non-crystalline Al2O3 with 7.2 surface OH groups per square nanometer, reaction O-H* + MoO2(acac)2 → O-MoO2(acac)* + Hacac (MoO2(acac)2 = bis(acetylacetonato)dioxomolybdenum) at a full inhibitor layer of aniline (bound by aniline + OH* → C6H6N* + H2O; 4.5 per nm²), less one molecule per cell,, surface cell area 1.11 nm² by r²SCAN+rVV10 (remark: one patch of a glass that a learned potential made; the slab has a lower form) -> q_Bader of the reacting H atom at the transition state 0.65 e, q_Bader of the reacting Mo atom at the transition state 2.50 e